DFT-PBEsol run on LaYO2 (R-3m) (remark: without LO-TO splitting) finished: top zone-centre optical mode = 564 cm^-1
DFT-PBEsol run on MgSnCoF6 (P312) (remark: without LO-TO splitting) finished: top zone-centre optical mode = 430 cm^-1
EAM (force field) run on TiTaW2 (Imm2) (remark: without LO-TO splitting) finished: top zone-centre optical mode = 280 cm^-1
SevenNet-l3i5 (machine-learned potential) run on LaFeAl4 (Pmma) (remark: without LO-TO splitting) finished: top zone-centre optical mode = 434 cm^-1
rVV10 run on VPt2SSe5 (Cm) (remark: without LO-TO splitting) finished: top zone-centre optical mode = 387 cm^-1
SevenNet-l3i5 (machine-learned potential) run on Pd4Au5 (I4/mmm) (remark: without LO-TO splitting) finished: top zone-centre optical mode = 144 cm^-1
SevenNet-l3i5 (machine-learned potential) run on YPt2Ge2 (P4/nmm) (remark: doubtful: it relaxed to a cell whose proportions differ from the given one's by over 8%; without LO-TO splitting) finished: top zone-centre optical mode = 252 cm^-1
DFT-PBEsol run on CaAuZn3 (I4mm) (remark: without LO-TO splitting) finished: top zone-centre optical mode = 203 cm^-1
PET-MAD-S 1.6 (machine-learned potential) run on Ca4YSe5 (I4/mmm) (remark: without LO-TO splitting) finished: top zone-centre optical mode = 216 cm^-1
PET-OMat-S (machine-learned potential) run on LaNiCuGa (R3m) (remark: without LO-TO splitting) finished: top zone-centre optical mode = 219 cm^-1
PET-OMat-S (machine-learned potential) run on MnFeNiGa (F-43m) (remark: without LO-TO splitting) finished: top zone-centre optical mode = 258 cm^-1
MACE-MPA-0+D3(BJ) (machine-learned potential) run on LuHOSe (P21/m) (remark: without LO-TO splitting) finished: top zone-centre optical mode = 3227 cm^-1